Computed values

BaMgGe (P4/nmm) | DFT-r2SCAN | color coordinate L*: 76 | CIE a*: -1 | b* (CIELAB color): 3 | C*_ab: 4
BaF4 (P21/m) | DFT-r2SCAN | energy offset between the first and second valence bands: 0.00 eV
Li2Sc2ZrSe6 (C2/m) | r2SCAN shifted to the HSE06 gap | calculated onset energy in excess of the band gap E_g: 0.83 eV | direct absorption onset at α = 10 μm⁻¹: 2.56 eV | direct absorption coefficient at 589 nm: 0.00 per μm | ideal solar cell efficiency η (thickness L = 0.5 μm, direct absorption): 8.3 %
BaMgNiGa2 (P4/mmm) | DFT-r2SCAN | Drude plasma frequency: 2.78 eV | √⟨v_F²⟩: 4.27 ×10⁵ m/s | resistivity–mean free path product (ρλ): 29.9 ×10⁻¹⁶ Ω m² | minimum plasma frequency: 2.60 eV | maximum plasma frequency: 2.87 eV | ρλ product along the best axis: 27.4 ×10⁻¹⁶ Ω m²
PtAu2 (P-3m1) | DFT-r2SCAN | Drude plasma frequency: 7.06 eV | √⟨v_F²⟩: 8.87 ×10⁵ m/s | resistivity–mean free path product (ρλ): 9.04 ×10⁻¹⁶ Ω m² | minimum plasma frequency: 6.68 eV | maximum plasma frequency: 7.25 eV | ρλ product along the best axis: 8.16 ×10⁻¹⁶ Ω m²
Hf2Cu2Ga3 (Cmcm) | DFT-r2SCAN | avg. Bader charge (Hf): 1.53 e | avg. Bader charge (Cu): -0.47 e | avg. Bader charge (Ga): -0.70 e
Cs3NaOs2O8 (P-3m1) | DFT-r2SCAN | m_e* in the ab plane: 10 m0 | electron mass parallel to the c-axis: 5.0 m0
Sr3LaRh8 (R3m) | DFT-r2SCAN | number of 5d electrons per lanthanum atom in filled states: 2.3 | normalized first moment of the occupied La 5d projected density of states about E_F: -2.28 eV | number of 4f electrons per lanthanum atom in filled states: 0.2 | normalized first moment of the occupied La 4f projected density of states about E_F: -1.50 eV | number of 4d electrons per rhodium atom in filled states: 8.4 | normalized first moment of the occupied Rh 4d projected density of states about E_F: -1.98 eV
YNi2Zn2 (I4/mmm) | DFT-r2SCAN | K_0: 113 GPa
copper aluminum diselenide (CuAlSe2) (R3m) | DFT-HSE06 | calculated E_g: 0.22 eV; vs expt.: CuAlSe2 (phase not stated): band gap = 2.65 eV (110 K, direct, A transition, phase-shift-difference spectroscopy)
CrNi5Cu2 (I4/mmm) | DFT-r2SCAN | spontaneous magnetization: 0.57 T | spin polarisation at the Fermi level: -24 %
KLi2LaI6 (R3) | r2SCAN+rVV10 | closest Li–I contact distance: 2.95 Å | closest La–I contact distance: 3.18 Å | closest K–I contact distance: 3.37 Å